According to MACE-MPA-0+D3(BJ) (machine-learned potential), KNbWO6 in Imma, No. 74 has a volume of 16 Å3/atom.